r2SCAN meta-GGA predicts that hexagonal Ba5Mg18Si13(21-30) in P-62m (outermost layer BaMg, subsurface MgSi) has an E_vac − EF of 3.0 eV.

r2SCAN meta-GGA predicts that hcp ruthenium(10-10) in P63/mmc (outermost layer Ru, subsurface Ru) has an E_vac − EF of 4.8 eV. Experimentally, it has a work function of 4.6 eV (single crystal, (10-10) face, recommended from several methods).

r2SCAN meta-GGA predicts that tetragonal MnPt4Zn3(101) in I4/mmm (outermost layer half a plane of Zn, subsurface Pt, Zn, Pt and Mn) has an E_vac − EF of 4.7 eV.

r2SCAN meta-GGA gives orthorhombic La5V3O7S6(010) in Pmmn (outermost layer O, subsurface La) an E_vac − EF of 4.0 eV.

r2SCAN meta-GGA predicts that half-Heusler ScPdSb(111) in F-43m (outermost layer Sb, subsurface Pd) has an E_vac − EF of 5.0 eV.

r2SCAN meta-GGA predicts that the (010) surface of Sc7Te in Cmcm (ending in 2 Sc over Sc2Te) has an E_vac − EF of 3.5 eV.

r2SCAN meta-GGA predicts that orthorhombic LaPtGa2Al(112) in Imm2 (outermost layer Pt, subsurface LaGaAl) has an E_vac − EF of 3.9 eV.

r2SCAN meta-GGA gives orthorhombic CaCu5Al7(011) in Imm2 (outermost layer CuAl, subsurface 2 Al) an E_vac − EF of 4.3 eV.

r2SCAN meta-GGA gives tetragonal YPdPt2(100) in P4/mmm (outermost layer half a plane of PdPt, subsurface YPt) an E_vac − EF of 4.5 eV.

r2SCAN meta-GGA gives tetragonal LaNiSi(101) in I41md (outermost layer La, subsurface Ni) an E_vac − EF of 2.5 eV.

r2SCAN meta-GGA gives orthorhombic La3Pd4Si4(114) in Immm (outermost layer Si, subsurface Si and LaPd) an E_vac − EF of 3.5 eV.

r2SCAN meta-GGA predicts that orthorhombic ScPtAl(101) in Pnma (outermost layer ScPt, subsurface Sc) has an E_vac − EF of 3.6 eV.

r2SCAN meta-GGA gives tetragonal Ti2NbBi(110) in P4/mmm (outermost layer Ti2NbBi, subsurface Ti2NbBi) an E_vac − EF of 4.2 eV.

r2SCAN meta-GGA gives orthorhombic Y5Rh2In4(010) in Pbam (outermost layer In, subsurface Y) an E_vac − EF of 3.6 eV.

r2SCAN meta-GGA predicts that the (110) surface of alpha-MoSi2 in I4/mmm (ending in MoSi2 over MoSi2) has an E_vac − EF of 4.1 eV. Measurements on MoSi2 (I4/mmm) find a work function of 4.73 eV.

r2SCAN meta-GGA predicts that monoclinic Ti2MoC2(010) in C2/m (outermost layer Ti2MoC2, subsurface Ti2MoC2) has an E_vac − EF of 3.9 eV.

r2SCAN meta-GGA gives the (100) surface of Cr2B in I4/mcm (ending in Cr over Cr) an E_vac − EF of 4.3 eV. As measured, Cr2B (phase not stated) has a work function of 2.46 eV (thermionic emission).

r2SCAN meta-GGA gives the (110) face of keutschite (AgCu2AsS4) (outermost layer AgAsS2, subsurface S) an E_vac − EF of 5.7 eV.

r2SCAN meta-GGA predicts that orthorhombic Mn5Fe3(110) in Cmmm (outermost layer MnFe, subsurface Fe) has an E_vac − EF of 3.9 eV.

r2SCAN meta-GGA gives orthorhombic La4Pd3Ga(001) in Pmm2 (outermost layer La, subsurface Pd, Pd, La and La) an E_vac − EF of 2.6 eV.

r2SCAN meta-GGA predicts that cubic Li2Ca(100) in Fd-3m (outermost layer 2 Li, subsurface Ca) has an E_vac − EF of 3.0 eV.

r2SCAN meta-GGA predicts that orthorhombic FePd5(001) in Cmmm (outermost layer 3 Pd, subsurface FePd2) has an E_vac − EF of 4.9 eV.

r²SCAN+U predicts that rhombohedral Ca4NiO6(10-11) in R-3c (outermost layer half a plane of Ni, subsurface O) has an E_vac − EF of 5.5 eV.

r2SCAN meta-GGA gives tetragonal YHfRh2(100) in P4/mmm (outermost layer 2 Rh, subsurface YHf) an E_vac − EF of 4.0 eV.